First-principles data

At the PBE0-D3(BJ)//ωB97X-D3(BJ) level, SiH(NCO) → Si(NCO) + H (gas phase) (remark: not checked against measurements) shows a BDE at 0 K of 2.93 eV.
At the r²SCAN-D4//ωB97X-D3(BJ) level, the loss of H2O from SiCl2(OH2) to give SiCl2 in the gas phase (remark: not checked against measurements) shows a BDE at 0 K of 0.49 eV.
At the B2GP-PLYP-D3(BJ)//ωB97X-D3(BJ) level, the gas-phase diatomic AuBr dissociating to Au + Br (remark: not checked against measurements; includes a large, rough spin-orbit shift) shows a BDE at 0 K of 2.55 eV.
At the B2GP-PLYP-D3(BJ)//ωB97X-D3(BJ) level, CFI3 → CI3 + F (gas phase) (remark: not checked against measurements) shows a BDE at 0 K of 4.12 eV.
At the B2GP-PLYP-D3(BJ)//ωB97X-D3(BJ) level, the gas-phase dissociation Mo(CO)4(CNMe) → Mo(CO)3(CNMe) + CO (CNMe: methyl isocyanide) (remark: not checked against measurements) shows a BDE at 0 K of 1.68 eV.
According to PBE0-D3(BJ)//ωB97X-D3(BJ), the loss of NH2 from Ge(NH2)3 to give Ge(NH2)2 in the gas phase (remark: not checked against measurements) has a BDE at 0 K of 1.50 eV.
According to B2GP-PLYP-D3(BJ)//ωB97X-D3(BJ), the gas-phase dissociation In(C5Me5)Me2 → InMe2 + C5Me5 (remark: not checked against measurements) has a BDE at 0 K of 2.48 eV.
At the CCSD(T)//ωB97X-D3(BJ) level, the gas-phase dissociation MoO(OEt) → MoO + OEt (remark: not checked against measurements; some of this molecule's thresholds have a large triples correction; a structure keeps a stray imaginary mode) shows a BDE at 0 K of 4.63 eV.
At the B2GP-PLYP-D3(BJ)//ωB97X-D3(BJ) level, the gas-phase dissociation SiMeEt → SiEt + CH3 (remark: not checked against measurements) shows a BDE at 0 K of 3.07 eV.
According to PBE0-D3(BJ)//ωB97X-D3(BJ), the gas-phase dissociation SiMe(OH)3 → Si(OH)3 + CH3 (remark: not checked against measurements) has a BDE at 0 K of 3.99 eV.
According to B2GP-PLYP-D3(BJ)//ωB97X-D3(BJ), the gas-phase dissociation SnMe3(dmae) → SnMe2(dmae) + CH3 (dmae: 2-dimethylaminoethoxo) (remark: not checked against measurements) has a BDE at 0 K of 2.73 eV.
At the r²SCAN-D4//ωB97X-D3(BJ) level, the gas-phase dissociation NbF4(NHMe) → NbF4 + NHMe (remark: not checked against measurements) shows a BDE at 0 K of 3.30 eV.
According to r²SCAN-D4//ωB97X-D3(BJ), OsO2Cl → OsOCl + O (gas phase) (remark: not checked against measurements; includes a large, rough spin-orbit shift) has a BDE at 0 K of 6.37 eV.
According to B2GP-PLYP-D3(BJ)//ωB97X-D3(BJ), the gas-phase dissociation Si(O)HBr → SiHBr + O (remark: not checked against measurements) has a BDE at 0 K of 6.02 eV.
According to B2GP-PLYP-D3(BJ)//ωB97X-D3(BJ), the gas-phase dissociation MoMe6 → MoMe5 + CH3 (remark: not checked against measurements) has a BDE at 0 K of 1.05 eV.
At the PBE0-D3(BJ)//ωB97X-D3(BJ) level, CF2ClI → CF2Cl + I (gas phase) (remark: not checked against measurements) shows a BDE at 0 K of 2.00 eV.
According to PBE0-D3(BJ)//ωB97X-D3(BJ), the gas-phase dissociation HfCp(OMe)2 → HfCp(OMe) + OCH3 (remark: not checked against measurements) has a BDE at 0 K of 4.92 eV.
According to ωB97M-V//ωB97X-D3(BJ), RhH(CO)2 → Rh(CO)2 + H (gas phase) (remark: not checked against measurements) has a BDE at 0 K of 2.93 eV.
At the PBE0-D3(BJ)//ωB97X-D3(BJ) level, the gas-phase dissociation AlH(NHtBu) → AlH + NHtBu (remark: not checked against measurements) shows a BDE at 0 K of 2.85 eV.
According to PBE0-D3(BJ)//ωB97X-D3(BJ), the gas-phase dissociation MoCl5(NHMe) → MoCl4(NHMe) + Cl (remark: not checked against measurements) has a BDE at 0 K of 1.29 eV.
At the CCSD(T)//ωB97X-D3(BJ) level, the gas-phase dissociation IrMeF → IrF + CH3 (remark: not checked against measurements; includes a large, rough spin-orbit shift; a ground state's spin is unsure) shows a BDE at 0 K of 2.90 eV.
At the r²SCAN-D4//ωB97X-D3(BJ) level, ZrF2(OH) → ZrF(OH) + F (gas phase) (remark: not checked against measurements; a ground state's spin is unsure) shows a BDE at 0 K of 6.92 eV.
According to ωB97M-V//ωB97X-D3(BJ), the gas-phase dissociation IF6 → IF5 + F (remark: not checked against measurements) has a BDE at 0 K of 1.04 eV.
According to ωB97M-V//ωB97X-D3(BJ), the gas-phase dissociation TaCl2(NH2) → TaCl2 + NH2 (remark: not checked against measurements; a ground state's spin is unsure; spin-contaminated) has a BDE at 0 K of 4.57 eV.
According to B2GP-PLYP-D3(BJ)//ωB97X-D3(BJ), the gas-phase dissociation B(CF3) → B + CF3 (remark: not checked against measurements) has a BDE at 0 K of 3.22 eV.
According to PBE0-D3(BJ)//ωB97X-D3(BJ), the gas-phase dissociation RuMeF3 → RuMeF2 + F (remark: not checked against measurements; a ground state's spin is unsure) has a BDE at 0 K of 3.20 eV.
According to r²SCAN-D4//ωB97X-D3(BJ), CrF5 → CrF4 + F (gas phase) (remark: not checked against measurements) has a BDE at 0 K of 2.01 eV.
According to B2GP-PLYP-D3(BJ)//ωB97X-D3(BJ), the loss of PF3 from RhH(PF3) to give RhH in the gas phase (remark: not checked against measurements) has a BDE at 0 K of 2.35 eV.
At the CCSD(T)//ωB97X-D3(BJ) level, YCl3(AsH3) → YCl2(AsH3) + Cl (gas phase) (remark: not checked against measurements) shows a BDE at 0 K of 5.71 eV.
At the CCSD(T)//ωB97X-D3(BJ) level, CH2FCN → CH2CN + F (gas phase) (parent molecule: fluoroacetonitrile) (remark: not checked against measurements) shows a BDE at 0 K of 4.19 eV.
According to PBE0-D3(BJ)//ωB97X-D3(BJ), the gas-phase dissociation InMeBr2 → InBr2 + CH3 (remark: not checked against measurements) has a BDE at 0 K of 2.49 eV.
According to PBE0-D3(BJ)//ωB97X-D3(BJ), the gas-phase dissociation RuMeF → RuF + CH3 (remark: not checked against measurements) has a BDE at 0 K of 2.52 eV.